Simulation summary

Compound  System  Functional  Remark  r(C-H) [angstrom]  Δz above the uppermost heavy atom of the adsorbate-free surface [angstrom]
partially F-terminated AlN(0001) (three F to every four top Al atoms)  C atom (bonded to H, N and C; C-N 1.35 Å, C-C 1.37 Å) of intact adsorbed pyridine, coverage 1.00 per nm²  r2SCAN+rVV10  the slab has an unscreened polarization field; a bond of the surface opens  1.09  0.7